First-principles data

distorted, bare (100) slab of cubic TaN, Mo atom (in ClMoO2; bonded to 2 O and Cl, and to N and Ta of the surface) of the adsorbed product of the step MoO2Cl2 → MoO2Cl* + Cl*, coverage 0.65 per nm² by PBEsol ΔSCF on r2SCAN+rVV10 geometries (remark: not checked against measurements; the thin slab distorts; the surface is metastable, as it has a lower form; the program warned about the relaxation's electronic state; the slab is probably too thin, so it may be 0.4 eV off; the product may have lower forms; less sure for a transition metal in a compound) -> EB(Mo 3d5/2) + Φ(adsorbate-free surface) − EB(Mo 3d5/2, Mo bonded to 2 O and 2 Cl in MoO2Cl2 gas) -7.15 eV
a-SiO2 with OH coverage of 4.1 nm⁻², Mo atom (in Cl2Mo; bonded to 2 Cl, and to 3 O of the surface) of the adsorbed product of the step O-H* + (O)2MoCl3* → (O)3MoCl2* + HCl (earlier: MoCl5 binds at O-H and loses Cl as HCl, then the grafted group loses Cl as HCl to another O-H), coverage 0.69 per nm² by r2SCAN ΔSCF on r2SCAN+rVV10 geometries (remark: not checked against measurements; one small patch, and a learned potential made the glass; the surface is metastable, as it has a lower form; the product may have lower forms; about the mean of a spin-split line; functionals disagree widely; less sure for a transition metal in a compound) -> Mo 3d5/2 BE shift from Mo bonded to 6 C in gaseous hexacarbonylmolybdenum 3.58 eV, initial-state part of the Mo 3d5/2 shift (relative to Mo bonded to 6 C in gaseous hexacarbonylmolybdenum) 3.93 eV, final-state (screening) part of the Mo 3d5/2 shift (relative to Mo bonded to 6 C in gaseous hexacarbonylmolybdenum) -0.35 eV